Simulation summary

Y2MgPt3Ge4 (space group P-4m2) by r²SCAN => ratio of absorption cross-section to particle volume for a small sphere suspended in water at wavelengths of 400 to 700 nm 17 μm²/μm³, ratio of absorption cross-section to particle volume for a small sphere suspended in water at wavelengths of 700 to 1350 nm 7.9 μm²/μm³
Ni3Bi2Se2 (space group R-3m, rhombohedral) by r²SCAN => ratio of absorption cross-section to particle volume for a small sphere suspended in water at wavelengths of 400 to 700 nm 14 μm²/μm³, ratio of absorption cross-section to particle volume for a small sphere suspended in water at wavelengths of 700 to 1350 nm 5.2 μm²/μm³
Ca3Ga2GeSi (space group Imm2, orthorhombic) by r²SCAN => ratio of absorption cross-section to particle volume for a small sphere suspended in water at wavelengths of 400 to 700 nm 11 μm²/μm³, ratio of absorption cross-section to particle volume for a small sphere suspended in water at wavelengths of 700 to 1350 nm 5.8 μm²/μm³
SrIr2Ge2 (space group I4/mmm, tetragonal) by r²SCAN => ratio of absorption cross-section to particle volume for a small sphere suspended in water at wavelengths of 400 to 700 nm 15 μm²/μm³, ratio of absorption cross-section to particle volume for a small sphere suspended in water at wavelengths of 700 to 1350 nm 6.7 μm²/μm³